crystal  system  functional  remark  result
clean Al(110) surface after addition of 8.9 Cl/nm²  recoil ejection of AlCl2 from the surface, AlCl₂ launched as a whole along the outward normal, its Al having 2 bonds to surface Cl and lying 1.66 Å below the outermost atom, 0.90 nm² surface cell, T = 0 K  r²SCAN  this method missed its lab check on differences between elements' cohesive energies  frozen-atom removal energy (to take neutral AlCl2 far away with every atom frozen) 3.80 eV
amorphous HfO₂ surface with 6.7 nm⁻² OH, modified by OH→Br replacement at 0.8 nm⁻²  recoil ejection of HfBr from the surface, HfBr launched as a whole along the outward normal, its Hf having 6 bonds to surface O and lying 2.37 Å below the outermost atom, 1.19 nm² surface cell, T = 0 K  r²SCAN  not checked against measurements; a learned potential made the glass  frozen-atom removal energy (to take neutral HfBr far away with every atom frozen) 20.94 eV
initially bare Cu(111), then modified (added O: 6.1 per nm²)  recoil ejection of O from the surface, kick along the outward normal to the O atom, which has 3 O-Cu bonds to the surface and is outermost, 0.66 nm² cell at 0 K  PBEsol on r2SCAN geometries  the same calculation in r2SCAN missed its lab check on differences between elements' cohesive energies  frozen-atom removal energy (to take neutral O far away with every atom frozen) 5.06 eV
HF-modified H:Si(100)-(2×1) (2.5 added HF/nm², originally one H per dimer atom)  recoil ejection of H from the surface, H atom 0.31 Å below the topmost atom, with 1 H-Si bond to the surface, recoil along the outward surface normal, 1.18 nm² cell, 0 K  HSE06 on r2SCAN geometries  the same calculation in r2SCAN missed its lab check on differences between elements' cohesive energies  frozen-atom removal energy (to take neutral H far away with every atom frozen) 3.49 eV
initially bare Ge(100), with buckled dimers (p(2×2)), then modified (added HCl: 0.8 per nm²)  recoil ejection of GeCl from the surface, kick along the outward normal to the group GeCl as a whole, which has 3 Ge-Ge bonds to the surface and whose Ge lies 2.04 Å below the highest atom, 1.28 nm² cell at 0 K  HSE06 on r2SCAN geometries  the same calculation in r2SCAN missed its lab check on differences between elements' cohesive energies  frozen-atom removal energy (to take neutral GeCl far away with every atom frozen) 5.02 eV
α-cristobalite SiO2(101) with 4.9 Si-CH3 per nm²  recoil ejection of Si(CH3) from the surface, kick along the outward normal to the group Si(CH3) as a whole, which has 3 Si-O bonds to the surface and whose Si lies 2.42 Å below the highest atom, 1.63 nm² cell at 0 K  RPBE on r2SCAN geometries  not checked against measurements  frozen-atom removal energy (to take neutral Si(CH3) far away with every atom frozen) 14.79 eV